Simulation summary

## orthorhombic CdZnSSe (Pmm2), biaxially strained by +2.25% in the (100) plane
r2SCAN results
volume: 24.6 Å³/atom